First-principles data

Q: What does DFT-PBEsol give for AgAu7Sn8Sb8 (No. 1)?
A: The avg. distance from Ag to its 6 NNs is 2.752 Å.

Q: What does DFT-r2SCAN give for Ba2CuAgF12 (C2/m)?
A: The avg. distance from Ag to its 6 NNs is 1.963 Å and the avg. distance from Cu to its 6 NNs is 1.854 Å.

Task: estimate the DFT-r2SCAN result for ScCu2Ag3 (No. 44).
Answer: avg. distance from Ag to its 6 NNs 2.731 Å

Task: estimate the DFT-HSE06 result for AgAuN2O6 (No. 3).
Answer: avg. distance from Ag to its 6 NNs 2.579 Å and avg. distance from Au to its 6 NNs 2.637 Å

Q: What does DFT-HSE06 give for Na2AgBi3ZrS8 (No. 12)?
A: The avg. distance from Ag to its 6 NNs is 2.862 Å and the avg. distance from Na to its 6 NNs is 2.885 Å.